{"formula": "InGaZnO4 (amorphous, low density, 5.24 g/cm³)", "case": "O atom (bonded to 1 In and 2 Ga; 2.78 Å from the defect) at an O vacancy holding two H (charge +2; as one H on metal and a hydroxyl; the missing O was bonded to 2 Ga and 1 Zn; nearest metals Ga at 1.8 Å, Zn at 2.0 Å, Ga at 2.7 Å, Zn at 3.1 Å and Zn at 3.6 Å)", "xc": "HSE06 on r2SCAN geometries", "remark": "such values missed their lab check; a learned potential made the glass", "¹⁷O NMR quadrupolar coupling parameter C_Q [MHz]": 5.25}